[r²SCAN] ordered CaAs0.25P2.75 (P1, No. 1), -1% (100) biaxial strain: V/N = 22.1 Å3/atom
[PET-OMAD-S (machine-learned potential)] LiRhSe2 (R-3m, No. 166): isotropic shear modulus μ (Hill approximation) = 24.83 GPa, Hill-averaged Young's modulus = 65.75 GPa, C11 = 130.9 GPa, C12 = 59.46 GPa, C13 = 38.68 GPa, C33 = 66.83 GPa